DFT results

P63/mmc InSe(0001) on Fm-3m MgO(100) by r2SCAN+rVV10 => work of interfacial separation 0.291 J m⁻², shortest interfacial contact distance 3.19 Å, interface dipole 0.292 eV
cadmium telluride (110) [F-43m]/zinc sulfide (110) [F-43m] interface by r2SCAN+rVV10 => work of interfacial separation 0.264 J m⁻², shortest interfacial contact distance 2.67 Å, interface dipole -0.321 eV
Fm-3m PrH2(111) on Pm-3m ScRh3(100), fit 3 by r2SCAN+rVV10 => work of interfacial separation 2.99 J m⁻², shortest interfacial contact distance 1.70 Å, junction contact potential -1.93 eV
silver tetrafluoroaurate (100) [I4/mcm]/SrN<sub>2</sub>O<sub>6</sub>(100) [Pa-3] interface, coincidence cell 2 by r2SCAN+rVV10 => work of interfacial separation 0.427 J m⁻², shortest interfacial contact distance 2.34 Å, interface dipole -0.355 eV
gallium fluoride (10-11) [R-3c]/barium selenide (100) [Fm-3m] interface, coincidence cell 2 by r2SCAN+rVV10 => work of interfacial separation 0.976 J m⁻², shortest interfacial contact distance 2.31 Å, interface dipole 2.24 eV
lanthanum dihydride (111) [Fm-3m]/Ag<sub>3</sub>Sn(100) [Pmmn] interface by r2SCAN+rVV10 => work of interfacial separation 1.53 J m⁻², shortest interfacial contact distance 2.12 Å, junction contact potential -1.98 eV
dihafnium sulfide (10-12) [P6<sub>3</sub>/mmc]/silver indium oxide (01-12) [R-3m] interface by r2SCAN+rVV10 (remark: this method failed a lab check: work of separation) => work of interfacial separation 4.29 J m⁻²
R-3m BaTiF6(11-20) on R-3m GeSb2Te4(0001) by r2SCAN+rVV10 => work of interfacial separation 0.193 J m⁻², shortest interfacial contact distance 3.07 Å, interface dipole 0.0988 eV